RPBE run on Re at the Σ3 (111)[1-10] symmetric tilt grain boundary in fcc Cu, one solute atom per 0.66 nm² (remark: only its sign in r2SCAN was checked against measurements) finished: Rice-Wang change in work of separation per solute atom, solute at its most stable site on either fracture surface (negative if embrittling) = 0.10 eV
LAK + defect scattering theory run on NiSi2 [Fm-3m], added Ge atom, having taken the site of one Si, which it pushed off (remark: not checked against measurements; the real crystal may never be dilute in its defects; less reliable, as a host atom has left its site) finished: dρ_0/dc (c → 0) = 27.5 μΩ cm per at.%